[BLYP] Ta2O5 [Cmmm], (010) facet, 6.5 Å thick film: IP = 5.13 eV